Calculated properties

## α-cristobalite SiO$_{2}$(101) slab bearing 4.9 single silanols (≡Si-OH) per square nanometer of surface, band of the Si-O stretch of OH bonded to Si (mixed with the bend of OH bonded to Si; motion of the slab's own bonds; the lower in wavenumber of 2 such; one mode per cell) at the reacting site after the step O-HfCl3* + iPrOH → O-HfCl2(OiPr)* + HCl (earlier: HfCl4 binds at O-H and loses Cl as HCl), lateral cell size 1.6 nm²
DFT (PBEsol) results
remark: another conformer than in r2SCAN+rVV10; the product may have lower forms
mean length of the stretching bonds: 1.631 Å